HfO2 (space group Pca21), In on Hf's site, net spin 2 μB at charge +1 and 1 μB at charge 0 / DD-r2SCAN (remark: the same atoms are lower as another defect; such values missed their lab check) / vertical emission energy for radiative electron capture at charge state +1 4.57 eV / vertical absorption energy for exciting a valence band electron to the defect at charge +1 2.30 eV
InGaZnO4 (space group P2/m), Al on Zn's site next to Li on Zn's site, with its cations ordered, net spin 1 μB at charge +1 and 0 μB at charge 0 / HISS (remark: such values missed their lab check) / vertical emission energy for radiative electron capture at charge state +1 1.62 eV / vertical absorption energy for exciting a valence band electron to the defect at charge +1 2.43 eV
Si, indium–indium defect pair (In(Si)–In(Si)), total spin moment of 0 μB in the 0 charge state and 1 μB in the -1 charge state / DD-r2SCAN (remark: such values missed their lab check) / vertical emission energy for radiative electron capture at charge state 0 0.22 eV / vertical photoionization energy for electron emission from charge state -1 0.56 eV / Eem^vert (h⁺ capture, initial q = -1) 0.58 eV / vertical absorption energy for exciting a valence band electron to the defect at charge 0 0.93 eV
4H-SiC (space group P63mc, No. 186), fluorine–fluorine defect pair (F(C)–F(i)), at a cubic (k) C lattice site, total spin moment 0 μB in the +2 charge state and 1 μB in the +1 charge state / DD-r2SCAN (remark: such values missed their lab check) / vertical emission energy for radiative electron capture at charge state +2 0.83 eV / vertical photoionization energy for electron emission from charge state +1 1.17 eV / Eem^vert (h⁺ capture, initial q = +1) 2.33 eV / vertical absorption energy for exciting a valence band electron to the defect at charge +2 2.67 eV